We ran LAK with a full core hole on r2SCAN geometries on the mean spectrum of 8 random O atoms in amorphous InGaZnO4 generated with a cooling rate of 3 K/ps (no defects, quench #1, broadening = 1 eV, energy calibrated to expt. ZnO peak) (remark: such values missed their lab check; a learned potential made the glass) and found that its oxygen K-edge photoabsorption onset (defined by σ reaching 0.25 Mb) is 532.11 eV, its center of gravity of the O K-edge absorption from 528 to 548 eV is 538.46 eV and its O K-edge absorption peak energy (single peak) is 534.3 eV.